First-principles data

1. Cd2HgTe3 (space group Cmc21, #36): HSE06+SOC undoped Seebeck coefficient (600 K) -504 μV/K, undoped Seebeck coefficient (900 K) -332 μV/K